Calculated properties

Compound  Space group  Case  Method  Remark  Result
ZrNiCuAl  F-43m  +1.5% biaxial strain in the (001) plane  r2SCAN  without LO-TO splitting  top zone-centre optical mode 293 cm-1
monoclinic Sr2SiF8  C2/m  +2% uniaxial strain along [001]  r2SCAN  -  lowest zone-center optical phonon frequency (negative if imaginary) 76.12 cm-1
tetragonal LaNb2Ru3  P4/mmm  -  r2SCAN  -  near-Fermi-level density of states (DOS, window half-width ≈ 0.4 eV) 0.602 states/eV per atom
BaSrCa2Sb2O  I4mm  -  PBEsol0  -  calculated electronic band gap 1.81 eV
W2Ru6AlGa3  I4mm  -  r2SCAN  -  near-Fermi-level density of states (DOS, window half-width ≈ 0.4 eV) 0.517 states/eV per atom; largest normal-mode wavenumber at the simulation cell's Brillouin-zone center 324.8 cm-1
CsRbK2Br4  P2/m  -  r2SCAN  -  average electron effective mass 0.39 m₀
tetragonal CaNiGa6  P4/mmm  -  PBEsol  -  lowest zone-center optical phonon frequency (negative if imaginary) 58.36 cm-1; basal-plane resistivity due to electron-phonon scattering at 300 K 11.50 micro-ohm cm; c-axis electron-phonon resistivity at 300 K 23.88 micro-ohm cm; electron-phonon coupling constant λ 0.405; electronic mean free path ℓ at 300 K 10.77 nm
trigonal TaNbSiC3  P3m1  on the lattice of TaCrSiC3  r2SCAN  -  near-Fermi-level density of states (DOS, window half-width ≈ 0.2 eV) 0.391 states/eV per atom